DFT results

Compound  Symmetry  Case  Theory  Remark  Surface energy [J/m²]
Zr6Pd2Ag  I4/mmm  (110) surface  r2SCAN  -  1.83
NbOI3  C2  (100) surface  r2SCAN+rVV10  -  0.17
orthorhombic Na4TiTeSe3  Pnma, orthorhombic  (001)-oriented surface  r2SCAN+rVV10  -  0.35
monoclinic Cu2SiSe3  Cc, monoclinic  (010)-oriented surface  r2SCAN  -  0.39
In2(CN2)3  P321  (11-22) surface  r2SCAN+rVV10  -  0.67
orthorhombic Ta3Ir4Al2Sb3  Fmm2, orthorhombic  (011)-oriented surface  r2SCAN+rVV10  may be polar  2.08
Ta35MoN18  Cm  (310) surface  r2SCAN  -  3.03
ZnPtSe2  P42/mmc  (001) surface  r2SCAN+rVV10  -  0.61
orthorhombic Ba4ZnO5  Imm2, orthorhombic  (121)-oriented surface  r2SCAN  -  0.54
monoclinic Ni8PdPt3Ir4O32  P2, monoclinic  (10-1)-oriented surface  r2SCAN  -  1.52
orthorhombic HgCdNb2O7  Ima2, orthorhombic  (110)-oriented surface  r2SCAN  may be polar  1.04
Cd2PCl  I-42d  (101) surface  r2SCAN  -  0.32
tetragonal Sr3PtBO2N  P4/nmm, tetragonal  (001)-oriented surface  r2SCAN+rVV10  -  0.80
tetragonal Ti2Ta2Ni11Te  I-4m2, tetragonal  (001)-oriented surface, NSP calculation  r2SCAN  -  0.07
tetragonal Ag2GaAlTe4  I-4, tetragonal  (121)-oriented surface  r2SCAN+rVV10  -  0.52
monoclinic Nb6O  C2/m, monoclinic  (100)-oriented surface  r2SCAN  -  2.40
Rb3Ca2SbO6  C2/m  (10-1) surface  r2SCAN  -  0.48
Cu15TaNb4S20  P-42m  (201) surface  r2SCAN  perhaps lowered by a distortion  0.63
trigonal Nb10Ge7  P-31m, trigonal  (10-12)-oriented surface  r2SCAN  -  1.99
monoclinic LuTi4C2O4  P2/m, monoclinic  (11-2)-oriented surface  r2SCAN  -  1.22
CeZnZr3N6  Cmc21  (001) surface  r2SCAN  may be polar  1.26
rhombohedral W3C2O2  R-3m, rhombohedral  (01-15)-oriented surface  r2SCAN  -  3.23
cubic La7Hf  Fm-3m, cubic  (211)-oriented surface  LDA  -  1.00
monoclinic Sc3C2  C2/m, monoclinic  (10-1)-oriented surface  r2SCAN  -  1.38
orthorhombic HfTi2AlN  Cmcm, orthorhombic  (001)-oriented surface  r2SCAN  -  2.13
cubic La2Re2O  Fd-3m, cubic  (311)-oriented surface  r2SCAN  -  1.29
monoclinic AgMg8Cd7Te16  Pm, monoclinic  (120)-oriented surface  r2SCAN  -  0.29
triclinic Ti2ON2  P1, triclinic  (11-3)-oriented surface  r2SCAN  -  1.22
orthorhombic Cd6GeTe8  Imm2, orthorhombic  (100)-oriented surface  r2SCAN+rVV10  -  0.24
monoclinic Cu17S8  P2, monoclinic  (114)-oriented surface  r2SCAN  -  0.29
cubic Sc4Si3  I-43d, cubic  (411)-oriented surface  r2SCAN  -  1.63
hexagonal Ta2Co3Si  P63/mmc, hexagonal  (11-20)-oriented surface  r2SCAN  -  2.77